First-principles data

[HSE06+D3] Cd2SeBr2 (space group P3m1, no. 156): heat of formation = -0.8 eV atom⁻¹